PBE0-D3(BJ) on r2SCAN+rVV10 geometries gives the reaction Si-O + H2S → Si-SH + H-O of one molecule with one Si-O bond in bridged organosilica glass (SiCOH) with 25% CH₂ and 75% O bridges (simulated as Si₃₂C₁₆O₄₈H₃₂) (for the bond with the lowest-lying transition state identified) (remark: barely checked against measurements; the glass is a bond-switching model; probably about 0.2 eV too low, to judge by coupled cluster on molecules) a reaction barrier measured from the molecule's most stable state beside the bond of 1.61 eV. r2SCAN+rVV10 gives a reconstructed hydroxylated tetragonal SrTiO₃(001), SrO-terminated, with OH bridging two Sr and lattice OH, after adsorbing 0.8 HCl per nm² (1.21 nm² surface cell) (remark: a rebuilt layer, which a real surface needn't reach; from a provisional projection) a bond-averaged H-O ICOHP for added H atoms with O coordination number 1 of -8.75 eV and an ICOBI bond index of the H–O bonds, averaged over added H with O coordination number 1 of 0.68. HSE gives an As dangling bond (backed by two Ga and one Al) with added NH2 near the interface of Al2O3 on As-terminated GaAs(001) (1.0 Å into the GaAs from interface 2, the lower As-terminated (001) face of GaAs against Al2O3) (remark: one site in one model; the passivant also bonds to other atoms; this method missed its lab check) an isotropic 75As hyperfine splitting constant of the atom bearing the most spin density, in the +1 charge state of 21.4 MHz. GGA-PBEsol gives Cl at the asymmetric 52.2° grain boundary (3 -4 0)/(2 -11 10) (Σ75) in CsCl-type RuAl (lowest arrangement found, 3.0 solute atoms per nm²) (remark: not checked against measurements; the solute changed the boundary's structure; counted from an added atom in the bulk, though it's lower there on a host's site; a lower structure may exist) a segregation energy from an interstitial site in bulk RuAl (negative if bound) (mean per solute atom) of -4.34 eV. r²SCAN predicts that Zn-for-Al substitution at the coincidence-site-lattice interface of θ-CuAl₂(001) (Al-terminated) and TiN(001) (solute coverage 1 atom per 0.72 nm², 1:4 coincidence cell, 0° rotation, TiN strained 0.3% and 0.3%) (remark: this method missed its lab check; an idealized interface, with no sites tried inside the TiN) has a free-surface minus interface segregation energy per solute atom (Rice-Wang, negative = embrittling), with the solute on the TiN fracture surface of 1.69 eV and a solute effect on work of separation, ΔW_sep per unit area, solute on the TiN cleavage surface of 0.38 J/m^2. TASK predicts that In on Si's site near the interface of amorphous SiO₂ on amorphous InGaZnO₄ (model 2) (0.3 Å from interface 1 in a-SiO₂, coordinated by 4 O) (remark: one site in one model; one charge is only metastable; the same calculation in HSE06 missed its lab check) has a Fermi level above the amorphous InGaZnO₄ VBM at which charge states 0 and -1 have equal formation energy of -0.14 eV. HSE06-D3//r2SCAN+rVV10 gives Cl₂ on hydroxylated m-HfO₂ (1̄11) with 2.3 on-top OH, 2.3 bridging OH and 2.3 co-adsorbed H₂O molecules per nm² (molecularly adsorbed at 0.76 per nm²) (remark: not checked against measurements) an adsorbate binding energy Eb (more negative = stronger binding) of -0.65 eV. RPBE predicts that cubic InAs (F4̄3m, no. 216) ([112̄] shear on (111) at fixed hydrostatic p = 8 GPa, other σij relaxed, σ and ε taken with respect to the unsheared state at p) has a shear stress (true) at 1.4% applied shear strain of 0.25 GPa, a shear stress (true) at 3.5% applied shear strain of 0.59 GPa, a shear stress (true) at 7% applied shear strain of 1.09 GPa, a shear stress (true) at 10.5% applied shear strain of 1.47 GPa, a shear stress (true) at 14% applied shear strain of 1.76 GPa and a shear stress (true) at 17.5% applied shear strain of 1.96 GPa.